Calculated properties

## Cd3Ag3In2 (Fmmm)
vdW-DF-C09 results
remark: doubtful: it includes the strain energy of another functional's geometry
energy of mixing from Ag3In and Cd3In in the Pm-3m structure: 7.351 meV/atom